Formula & Symmetry & System & Functional & Remark & Result \\
\hline
Al2Fe3Si3 & #2 & Mg(i) center & r2SCAN & with one Al atom pushed out of its site & voltage for one added Mg atom -1.67 V; volume that one added Mg atom takes up 21.2 Å³ \\
Al3N4Sc & #8 & Mg(i) center & r2SCAN & - & voltage for one added Mg atom -2.59 V; volume that one added Mg atom takes up 18.9 Å³; change of the cell's net moment with one Mg atom added 0.00 μB \\
NdNi6Ge4 & P-6m2 & interstitial Mg & r2SCAN & with one Ni atom pushed out of its site & voltage for one added Mg atom -1.21 V; volume that one added Mg atom takes up 29.0 Å³ \\
F2Fe2OSe2Sr2 & #139 & Mg(i) center & r2SCAN & with one Fe atom pushed out of its site & voltage for one added Mg atom -0.14 V; volume that one added Mg atom takes up 26.1 Å³ \\
Ga2MoO6 & P42/mnm & interstitial Mg & r2SCAN & with one Ga atom pushed out of its site & voltage for one added Mg atom 1.80 V; volume that one added Mg atom takes up 20.8 Å³ \\
AlC3Mo2Nb2 & #194 & Mg(i) center & r2SCAN & - & voltage for one added Mg atom -0.47 V; volume that one added Mg atom takes up 16.3 Å³; change of the cell's net moment with one Mg atom added 0.00 μB \\
WC-type NV & #187 & Mg(i) center & r2SCAN & - & voltage for one added Mg atom -4.96 V; volume that one added Mg atom takes up 16.4 Å³; change of the cell's net moment with one Mg atom added 0.00 μB \\
Mn2Fe(CN)6 & P-31m & interstitial Mg & r2SCAN & with one Mn atom pushed out of its site & voltage for one added Mg atom -0.21 V; volume that one added Mg atom takes up 2.9 Å³ \\
GeO4Sr2 & #33 & Mg(i) center & r2SCAN & - & voltage for one added Mg atom -0.39 V; volume that one added Mg atom takes up 28.6 Å³; change of the cell's net moment with one Mg atom added 0.00 μB \\
Al6Pt4Sm & #187 & Mg(i) center & r2SCAN & with one Al atom pushed out of its site & voltage for one added Mg atom -1.37 V; volume that one added Mg atom takes up 26.5 Å³ \\
thortveitite-type Sc2Ge2O7 & C2/m & interstitial Mg & r2SCAN & - & voltage for one added Mg atom 0.09 V; volume that one added Mg atom takes up 8.6 Å³; change of the cell's net moment with one Mg atom added 0.00 μB \\
O2SrZn & #62 & Mg(i) center & r2SCAN & with one Zn atom pushed out of its site & voltage for one added Mg atom -0.70 V; volume that one added Mg atom takes up 24.9 Å³ \\